Computed values

Compound  Symmetry  Theory  Result
LaRh2SnP  P4/nmm  r²SCAN  5s-projected electron count per Sn site in the occupied bands 1.3; DOS-weighted average of E − E$_F$ over occupied Sn 5s states -8.05 eV; 5p-projected electron count per Sn site in the occupied bands 2.7; DOS-weighted average of E − E$_F$ over occupied Sn 5p states -3.64 eV; 3p-projected electron count per P site in the occupied bands 3.5; DOS-weighted average of E − E$_F$ over occupied P 3p states -4.65 eV
Cs$_2$Te$_5$  #63  r2SCAN+rVV10  5p-projected electron count per Cs site in the occupied bands 6.0; normalized first moment of the occupied Cs 5p projected density of states about the VBM -8.77 eV; 5s-projected electron count per Te site in the occupied bands 1.9; normalized first moment of the occupied Te 5s projected density of states about the VBM -10.95 eV; 5p-projected electron count per Te site in the occupied bands 4.3; normalized first moment of the occupied Te 5p projected density of states about the VBM -2.43 eV